DFT results

According to transition-state theory on r2SCAN+rVV10, the reaction O-H* + Ru(EtCp)2 → O-Ru(EtCp)* + EtCpH (Ru(EtCp)2 = bis(ethylcyclopentadienyl)ruthenium) at a full inhibitor layer of methanesulfonic acid (bound by MeSO3H + OH* → CH3SO3* + H2O; 0.7 per nm²) on methylated amorphous SiO$_{2}$ with 2.8 × 10¹⁴ Si-CH$_{3}$/cm² and 1.4 × 10¹⁴ OH/cm² (SiOCH model) (A = 1.45 nm², P = 10 Pa) (remark: not checked against measurements; one patch of a glass that a learned potential made; the slab may have a lower form; with estimated vibrations) has an Arrhenius activation energy referenced to the adsorbed state at 250 °C of 2.30 eV, a log10 of the frequency factor for reaction of the adsorbed molecule in s⁻¹ at 250 °C of 13.2, a log10 of the first-order rate constant for reaction of the adsorbed species, in s⁻¹, at 250 °C of -9.0, a log10 of the reverse rate constant in s⁻¹ at 250 °C of 7.3, an Arrhenius activation energy for desorption of the gaseous product at 250 °C of 1.29 eV and a base-10 logarithm of the Arrhenius A factor for release of the gaseous product from the surface, in s⁻¹, at 250 °C of 19.2.